CHCHCHC* dissociation into CHCHC* and CH* on Pt(111)
functional: harmonic transition-state theory on r²SCAN+rVV10//rev-vdW-DF2
remark: the same calculation in rev-vdW-DF2 missed its lab check on barriers
log10 of the forward rate constant in s⁻¹ at 200 °C: 1.8
log10 of the forward rate constant in s⁻¹ at 300 °C: 3.7
log10 of the forward rate constant in s⁻¹ at 400 °C: 5.1
log10 of the reverse reaction rate per site in s⁻¹ at unit coverages and 300 °C: 0.3

reaction IrO(MeCp)* → Ir(MeCp)* + O* on Ir(211)
functional: harmonic transition-state theory on r²SCAN+rVV10//rev-vdW-DF2
remark: the same calculation in rev-vdW-DF2 missed its lab check on barriers
log10 of the forward rate constant in s⁻¹ at 200 °C: 8.6
log10 of the forward rate constant in s⁻¹ at 300 °C: 9.3
log10 of the forward rate constant in s⁻¹ at 400 °C: 9.9
log10 of the reverse reaction rate per site in s⁻¹ at unit coverages and 300 °C: 0.3

reaction Ru(acac)2(CO)2* → Ru(acac)(CO)2* + acac* on Ru(0001), acac: acetylacetonate
functional: harmonic transition-state theory on rev-vdW-DF2
remark: this method missed its lab check on barriers; DFT didn't follow the whole path
log10 of the forward rate constant in s⁻¹ at 200 °C: 5.6
log10 of the forward rate constant in s⁻¹ at 300 °C: 7.0
log10 of the forward rate constant in s⁻¹ at 400 °C: 8.0
log10 of the reverse reaction rate per site in s⁻¹ at unit coverages and 300 °C: -7.0
log10 of the reactive sticking coefficient at 300 °C: 0.0

the reaction SiHF3* → SiF3* + H* on Ru/Si-terminated CsCl-type RuSi(110)
functional: harmonic transition-state theory on r²SCAN+rVV10//rev-vdW-DF2
remark: the same calculation in rev-vdW-DF2 missed its lab check on barriers; a pose with a barely broken bond is lower; the path may rise further; it probably has a faster way to split; only an estimate, as no saddle converged
log10 of the forward rate constant in s⁻¹ at 200 °C: 11.6
log10 of the forward rate constant in s⁻¹ at 300 °C: 11.7
log10 of the forward rate constant in s⁻¹ at 400 °C: 11.7

surface reaction CH₃C(CH₃)N* + O* ⟶ CH₃C(CH₂)N* + OH* on the Mo(110) slab
functional: harmonic transition-state theory on rev-vdW-DF2
remark: this method missed its lab check on barriers
log10(kf/s⁻¹) at 200 °C, per site at unit coverages: 0.0
log10(kf/s⁻¹) at 300 °C, per site at unit coverages: 2.2
log10(kf/s⁻¹) at 400 °C, per site at unit coverages: 3.7
log10 of the reverse reaction rate per site in s⁻¹ at unit coverages and 300 °C: 6.6

reaction ZrCp2* → Zr(Cp)* + (Cp)* on Si-terminated ZrSi2(021) (axes c < a < b)
functional: harmonic transition-state theory on rev-vdW-DF2
remark: this method missed its lab check on barriers; DFT didn't follow the whole path
log10 of the forward rate constant in s⁻¹ at 200 °C: 0.7
log10 of the forward rate constant in s⁻¹ at 300 °C: 3.0
log10 of the forward rate constant in s⁻¹ at 400 °C: 4.6
log10 of the reverse reaction rate per site in s⁻¹ at unit coverages and 300 °C: 0.3

bond-breaking step that turns adsorbed SiCl₂I into adsorbed SiCl₂ plus iodine adatom on Ni/Si-terminated NiSi(111)
functional: harmonic transition-state theory on RPBE//rev-vdW-DF2
log10 of the forward rate constant in s⁻¹ at 200 °C: 11.3
log10 of the forward rate constant in s⁻¹ at 300 °C: 11.5
log10 of the forward rate constant in s⁻¹ at 400 °C: 11.7
log10 of the reverse reaction rate per site in s⁻¹ at unit coverages and 300 °C: 5.1

the reaction CH3C(CH2)CH3* → CH3C(CH)CH3* + H* on W(110)
functional: harmonic transition-state theory on RPBE//rev-vdW-DF2
log10 of the forward rate constant in s⁻¹ at 200 °C: 9.5
log10 of the forward rate constant in s⁻¹ at 300 °C: 10.2
log10 of the forward rate constant in s⁻¹ at 400 °C: 10.7
log10 of the reverse reaction rate per site in s⁻¹ at unit coverages and 300 °C: 5.1
log10 of the reactive sticking coefficient at 300 °C: -3.0

CHC(ads) → C2(ads) + H(ads) on the Rh(111) surface
functional: harmonic transition-state theory on optB88-vdW//rev-vdW-DF2
remark: the same calculation in rev-vdW-DF2 missed its lab check on barriers
log10 of the forward rate constant in s⁻¹ at 200 °C: 0.2
log10 of the forward rate constant in s⁻¹ at 300 °C: 2.6
log10 of the forward rate constant in s⁻¹ at 400 °C: 4.2
log10 of the reverse reaction rate per site in s⁻¹ at unit coverages and 300 °C: 6.9

SiBr₂N(CH₃)₂(ads) → SiBrN(CH₃)₂(ads) + Br(ads) on hexagonal MoSi₂(101̄1) (Si termination)
functional: harmonic transition-state theory on rev-vdW-DF2
remark: this method missed its lab check on barriers
log10 of the forward rate constant in s⁻¹ at 200 °C: 11.3
log10 of the forward rate constant in s⁻¹ at 300 °C: 11.6
log10 of the forward rate constant in s⁻¹ at 400 °C: 11.8

reaction Al(CH3CH(CH2)CH3)(CH3CH(CH3)O)* → Al(CH3CH(CH2)CH3)* + CH3CH(CH3)O* on Al-terminated γ-TiAl(110)
functional: harmonic transition-state theory on RPBE//rev-vdW-DF2
log10 of the forward rate constant in s⁻¹ at 200 °C: 5.7
log10 of the forward rate constant in s⁻¹ at 300 °C: 6.8
log10 of the forward rate constant in s⁻¹ at 400 °C: 7.6
log10 of the reverse reaction rate per site in s⁻¹ at unit coverages and 300 °C: 7.6

surface step Ti(C₂H₅)F₃* + H* ⟶ TiF₃* + C₂H₆* on Al₃Ti(110) terminated by Al
functional: harmonic transition-state theory on RPBE//rev-vdW-DF2
log10(kf/s⁻¹) at 200 °C, per site at unit coverages: 8.0
log10(kf/s⁻¹) at 300 °C, per site at unit coverages: 9.0
log10(kf/s⁻¹) at 400 °C, per site at unit coverages: 9.7
log10 of the reverse reaction rate per site in s⁻¹ at unit coverages and 300 °C: 3.5

the reaction Ta(N(CH3)2)(NH)* → Ta(NH)* + N(CH3)2* on N-terminated ε-TaN(10-11)
functional: harmonic transition-state theory on RPBE//rev-vdW-DF2
log10 of the forward rate constant in s⁻¹ at 200 °C: 5.0
log10 of the forward rate constant in s⁻¹ at 300 °C: 6.4
log10 of the forward rate constant in s⁻¹ at 400 °C: 7.5
log10 of the reverse reaction rate per site in s⁻¹ at unit coverages and 300 °C: 6.5

the reaction Sc(Cp)* → Sc(cyclo[CCHCHCHCH])* + H* on Al/Sc-terminated Al3Sc(111)
functional: harmonic transition-state theory on r²SCAN+rVV10//rev-vdW-DF2
remark: the same calculation in rev-vdW-DF2 missed its lab check on barriers
log10 of the forward rate constant in s⁻¹ at 200 °C: 1.0
log10 of the forward rate constant in s⁻¹ at 300 °C: 3.0
log10 of the forward rate constant in s⁻¹ at 400 °C: 4.5
log10 of the reverse reaction rate per site in s⁻¹ at unit coverages and 300 °C: 4.0

reaction Mo(N(CH3)2)* → Mo(CH3NCH2)* + H* on Si-terminated Mo3Si(110)
functional: harmonic transition-state theory on optB88-vdW//rev-vdW-DF2
remark: the same calculation in rev-vdW-DF2 missed its lab check on barriers; the barrier may be too low, as DFT didn't follow the whole path
log10 of the forward rate constant in s⁻¹ at 200 °C: 5.7
log10 of the forward rate constant in s⁻¹ at 300 °C: 7.2
log10 of the forward rate constant in s⁻¹ at 400 °C: 8.2
log10 of the reverse reaction rate per site in s⁻¹ at unit coverages and 300 °C: 10.6

Ti(HI)N* formation from Ti(NH)I* on N/Ti-terminated TiN(100)
functional: harmonic transition-state theory on rev-vdW-DF2
remark: this method missed its lab check on barriers
log10 of the forward rate constant in s⁻¹ at 200 °C: -17.6
log10 of the forward rate constant in s⁻¹ at 300 °C: -12.2
log10 of the forward rate constant in s⁻¹ at 400 °C: -8.3
log₁₀ of the backward rate constant kb (s⁻¹) at 300 °C: 10.7

CoH(PF₂)(PF₃)₂* fragmentation step giving CoH(PF₃)₂* + PF₂* on a CoAl(110) slab with an Al/Co mixed termination
functional: harmonic transition-state theory on RPBE//rev-vdW-DF2
remark: the program warned about an electronic state
log10 of the forward rate constant in s⁻¹ at 200 °C: 7.3
log10 of the forward rate constant in s⁻¹ at 300 °C: 8.3
log10 of the forward rate constant in s⁻¹ at 400 °C: 9.0
log10 of the reverse reaction rate per site in s⁻¹ at unit coverages and 300 °C: 6.5

the reaction Ru(acac)2(CO)2* → Ru(acac)2(CO)* + CO* on Al-terminated RuAl(100), acac: acetylacetonate
functional: harmonic transition-state theory on rev-vdW-DF2
remark: this method missed its lab check on barriers; the barrier may be far too high, as the path may not begin at the reactant's lowest pose
log10 of the forward rate constant in s⁻¹ at 200 °C: -5.1
log10 of the forward rate constant in s⁻¹ at 300 °C: -1.8
log10 of the forward rate constant in s⁻¹ at 400 °C: 0.6
log10 of the reverse reaction rate per site in s⁻¹ at unit coverages and 300 °C: -12.3
log10 of the reactive sticking coefficient at 300 °C: 0.0

bond-breaking step that turns adsorbed Al(C₂H₅)F₂ into adsorbed Al(C₂H₅)F plus fluorine adatom on Al/Rh-terminated RhAl(110)
functional: harmonic transition-state theory on optB88-vdW//rev-vdW-DF2
remark: the same calculation in rev-vdW-DF2 missed its lab check on barriers
log10 of the forward rate constant in s⁻¹ at 200 °C: 6.6
log10 of the forward rate constant in s⁻¹ at 300 °C: 7.8
log10 of the forward rate constant in s⁻¹ at 400 °C: 8.6
log10 of the reverse reaction rate per site in s⁻¹ at unit coverages and 300 °C: 11.8
log10 of the reactive sticking coefficient at 300 °C: 0.0

reaction C2* → 2 C* on Mo/N-terminated β-Mo2N(001)
functional: harmonic transition-state theory on r²SCAN+rVV10//rev-vdW-DF2
remark: the same calculation in rev-vdW-DF2 missed its lab check on barriers; the saddle has no imaginary mode on a rigid slab; a lower path, on which other bonds change too, may exist
log10 of the forward rate constant in s⁻¹ at 200 °C: -7.6
log10 of the forward rate constant in s⁻¹ at 300 °C: -4.0
log10 of the forward rate constant in s⁻¹ at 400 °C: -1.5
log10 of the reverse reaction rate per site in s⁻¹ at unit coverages and 300 °C: -16.7